DFT results

crystal; space group; case; method; remark; specific surface energy [J m-2]
LaHgGa (0001) surface; P63mc; -; r2SCAN; -; 1.06
CaPtSn (201) surface; Pnma; -; r2SCAN; -; 0.99
Zr2TiN2 (201) surface; C2/m; -; r²SCAN+rVV10; -; 2.22
ordered Mg0.125Zn0.875InAlO4 (101) surface; Fmm2; -; r2SCAN; -; 1.18
Ba3Fe2O6; I4/mmm; (001) surface; r²SCAN+rVV10; -; 0.58
V6IrSi (100) surface; F4132; -; r2SCAN; -; 2.89
MnPd7Ge2 (100) surface; I4/mmm; -; r2SCAN; -; 1.42
Hf2Ir (112) surface; Pnma; -; r2SCAN; -; 2.07
TaGe (201) surface; P213; -; r2SCAN; -; 2.06
Ag8Zn3CoSc4F28 (1-10) surface; P-1; -; r2SCAN; -; 0.60
Sr8Pd23PtO32 (101) surface; I-4m2; -; r2SCAN; -; 1.65
CaZn2F6 (2-1-12) surface; P-31m; -; r2SCAN; -; 0.60
Zr3Ti2Al3 (11-22) surface; P63/mcm; -; r2SCAN; -; 1.87
Tl2PbBi (110) surface; P4mm; -; r2SCAN; -; 0.30
CaSe2O5 (001) surface; Pbca; -; r2SCAN; -; 0.38
Fe5AlSi4; P4/mmm; (112) surface, no spin; PBEsol; -; 2.63
RhGa15Ge4Sb8Te4 (10-1) surface; Cm; -; r2SCAN; -; 0.55
AgZnGaTe3 (100) surface; Cm; -; r2SCAN; may be polar; 0.36
CS2; Cmce; (201) surface; r²SCAN+rVV10; -; 0.11
Ca10Pb3Bi3 (11-22) surface; P-62m; -; r²SCAN+rVV10; -; 0.76
SmScO3; Pnma; (001) surface; r2SCAN; -; 1.52
BaMg7Zn4O12; P3m1; (11-20) surface; r2SCAN; perhaps lowered by a distortion; 0.69
Mg2Zr; I4/mmm; (001) surface; r2SCAN; -; 0.76
MnPd7As2 (118) surface; I4/mmm; -; r2SCAN; -; 1.18